{"formula": "Sc8CAs3S3", "sg": "R-3m, No. 166", "xc": "DFT (r2SCAN)", "L*": 61, "CIELAB red-green coordinate a*": -3, "color parameter b*": -6, "chroma in the CIE L*a*b* colour space": 7}